{"formula": "S diffusion along the coincidence interface of Cu(111) with Ta-terminated WC-type TaN(0001)", "case": "matched at 4:3 surface cells, rotated by 30°, TaN strained by -0.6% and -0.6%", "xc": "r2SCAN meta-GGA", "remark": "this method missed its lab check; an idealized interface", "relative stability of substitutional S (energy above the lowest-energy S state there) [eV]": 0.03, "energy of the S–vacancy complex on Cu sites above the most stable S configuration there [eV]": 0.00}
{"formula": "S diffusion along the coincidence interface of Ir(111) with two sheets of graphene", "case": "matched at 13:16 surface cells, rotated by 13.9°, graphene strained by -0.5% and -0.5%", "xc": "RPBE+D4", "remark": "the same calculation in r2SCAN missed its lab check; an idealized interface", "relative stability of substitutional S (energy above the lowest-energy S state there) [eV]": 1.28, "relative energy of the S interstitial or interstitialcy, referenced to the most stable S state there [eV]": 0.00}